DFT results

We ran harmonic transition-state theory on rev-vdW-DF2 on the elementary step CH3CH(CH3)OH(ad) → CH3CH(CH2)OH(ad) + H(ad) on acac-modified Rh(111) (ligand density 1.9 nm⁻²) (1.57 nm² cell, acac: acetylacetonate) (remark: this method missed its lab check on clean surfaces' barriers; may be too fast, as any rise to the separated fragments isn't counted) and found that its log10(k1/s⁻¹), forward step, T = 200 °C is 5.5, its log10(k1/s⁻¹), forward step, T = 300 °C is 6.8 and its log10(k1/s⁻¹), forward step, T = 400 °C is 7.7.
We ran harmonic transition-state theory on r2SCAN+rVV10//rev-vdW-DF2 on dissociation of adsorbed Al(CH2CHCH2) into adsorbed Al and adsorbed CH2CHCH2 on Al-terminated Ni2Al3(10-11) (remark: the same calculation in rev-vdW-DF2 missed its lab check on barriers) and found that its log10(k1/s⁻¹), forward step, T = 200 °C is 3.8, its log10(k1/s⁻¹), forward step, T = 300 °C is 5.3, its log10(k1/s⁻¹), forward step, T = 400 °C is 6.4 and its log10 of the reverse reaction rate per site in s⁻¹ at unit coverages and 300 °C is -0.1.
We ran harmonic transition-state theory on r2SCAN+rVV10//rev-vdW-DF2 on CH3Cl* dissociation to CH3* + Cl* on the HfN(100) surface exposing both Hf and N (remark: the same calculation in rev-vdW-DF2 missed its lab check on barriers) and found that its log10(k1/s⁻¹), forward step, T = 200 °C is 13.0, its log10(k1/s⁻¹), forward step, T = 300 °C is 13.0, its log10(k1/s⁻¹), forward step, T = 400 °C is 13.0, its log10 of the reverse reaction rate per site in s⁻¹ at unit coverages and 300 °C is -16.6 and its log10 of the probability of reaction per surface impingement from the gas at 300 °C is 0.0.
We ran harmonic transition-state theory on optB88-vdW//rev-vdW-DF2 on the surface reaction between MoF6* and BH2* giving MoF5* and BH2F* on molybdenum (111) (remark: the same calculation in rev-vdW-DF2 missed its lab check on barriers; the path may rise further; only an estimate, as no saddle converged) and found that its log10 of the forward rate coefficient in s⁻¹ per surface site at 200 °C, for unit coverages of the reactants is 8.3, its log10 of the forward rate coefficient in s⁻¹ per surface site at 300 °C, for unit coverages of the reactants is 8.8, its log10 of the forward rate coefficient in s⁻¹ per surface site at 400 °C, for unit coverages of the reactants is 9.2 and its log10 of the reverse reaction rate per site in s⁻¹ at unit coverages and 300 °C is -2.1.
When the splitting of surface-bound CH3CH2OH into surface-bound CH3CHOH and H on the ruthenium (0001) surface already carrying 1.9 cyclopentadienyl ligands per square nanometer (1.59 nm² cell) is calculated with harmonic transition-state theory on rev-vdW-DF2 (remark: this method missed its lab check on clean surfaces' barriers), the log10(k1/s⁻¹), forward step, T = 200 °C is 6.5, the log10(k1/s⁻¹), forward step, T = 300 °C is 7.5, the log10(k1/s⁻¹), forward step, T = 400 °C is 8.3 and the log10 of the reverse reaction rate per site in s⁻¹ at unit coverages and 300 °C is 5.9.
We ran harmonic transition-state theory on rev-vdW-DF2 on the reaction Ir(C2H4)2(Cp)* + O* → Ir(C2H4)2* + cyclo[CH(O)CHCHCHCH]* on Ir(100) (remark: this method missed its lab check on barriers; the path may rise further; a lower minimum lies just before the saddle; only an estimate, as no saddle converged) and found that its log10 of the forward rate coefficient in s⁻¹ per surface site at 200 °C, for unit coverages of the reactants is 8.8, its log10 of the forward rate coefficient in s⁻¹ per surface site at 300 °C, for unit coverages of the reactants is 9.3 and its log10 of the forward rate coefficient in s⁻¹ per surface site at 400 °C, for unit coverages of the reactants is 9.7.
We ran harmonic transition-state theory on r2SCAN+rVV10//rev-vdW-DF2 on the reaction Zr(CH2)* → Zr* + CH2* on Al-terminated D023-ZrAl3(110) (remark: the same calculation in rev-vdW-DF2 missed its lab check on barriers) and found that its log10(k1/s⁻¹), forward step, T = 200 °C is 3.4, its log10(k1/s⁻¹), forward step, T = 300 °C is 5.1, its log10(k1/s⁻¹), forward step, T = 400 °C is 6.3 and its log10 of the reverse reaction rate per site in s⁻¹ at unit coverages and 300 °C is 5.7.
We ran harmonic transition-state theory on RPBE//rev-vdW-DF2 on the reaction AlH(CH3)2* → AlH(CH3)* + CH3* on Al-terminated Al3Ti(110) precovered with 17.1 Al per nm² (1.4 nm² cell) (remark: the barrier may be too high, as the path starts above the reactants' lowest state) and found that its log10(k1/s⁻¹), forward step, T = 200 °C is 7.5, its log10(k1/s⁻¹), forward step, T = 300 °C is 8.3, its log10(k1/s⁻¹), forward step, T = 400 °C is 8.8, its log10 of the reverse reaction rate per site in s⁻¹ at unit coverages and 300 °C is 8.9 and its log10 of the probability of reaction per surface impingement from the gas at 300 °C is -3.7.
We ran harmonic transition-state theory on optB88-vdW//rev-vdW-DF2 on the reaction SiCl4* → SiCl3* + Cl* on Si-terminated tetragonal MoSi2(112) precovered with 16.9 Si per nm² (1.24 nm² cell) (remark: the same calculation in rev-vdW-DF2 missed its lab check on clean surfaces' barriers; the surface itself rearranges; the layer rearranges into a lower form than its reference; the layer has a lower arrangement that the search missed; counts from the reactant's rearranged layer; DFT didn't follow the whole path; may be too fast, as any rise to the separated fragments isn't counted) and found that its log10(k1/s⁻¹), forward step, T = 200 °C is 7.8, its log10(k1/s⁻¹), forward step, T = 300 °C is 8.6 and its log10(k1/s⁻¹), forward step, T = 400 °C is 9.1.
When the surface step CH2C* → CH2* + C* over Al/Cu-terminated θ-CuAl2(101) is calculated with harmonic transition-state theory on RPBE//rev-vdW-DF2 (remark: the surface itself rearranges), the log10(k1/s⁻¹), forward step, T = 200 °C is -5.5, the log10(k1/s⁻¹), forward step, T = 300 °C is -2.2, the log10(k1/s⁻¹), forward step, T = 400 °C is 0.1 and the log10 of the reverse reaction rate per site in s⁻¹ at unit coverages and 300 °C is 2.3.
When the reaction SiF2CH3* → CH3* + SiF2* on Si/Ti-terminated Ti5Si3(0001) is calculated with harmonic transition-state theory on rev-vdW-DF2 (remark: this method missed its lab check on barriers; the program warned about an electronic state), the log10(k1/s⁻¹), forward step, T = 200 °C is -3.0, the log10(k1/s⁻¹), forward step, T = 300 °C is -0.1, the log10(k1/s⁻¹), forward step, T = 400 °C is 1.9 and the log10 of the reverse reaction rate per site in s⁻¹ at unit coverages and 300 °C is -2.8.
We ran harmonic transition-state theory on r2SCAN+rVV10//rev-vdW-DF2 on the reaction Ru(acac)2* → Ru(acac)* + acac* on Al/Ru-terminated RuAl(110) (acac: acetylacetonate) (remark: the same calculation in rev-vdW-DF2 missed its lab check on barriers; a much lower path may exist; DFT didn't follow the whole path; the slab's lower magnetic state isn't used) and found that its log10(k1/s⁻¹), forward step, T = 200 °C is -5.2, its log10(k1/s⁻¹), forward step, T = 300 °C is -1.9, its log10(k1/s⁻¹), forward step, T = 400 °C is 0.4 and its log10 of the reverse reaction rate per site in s⁻¹ at unit coverages and 300 °C is -3.7.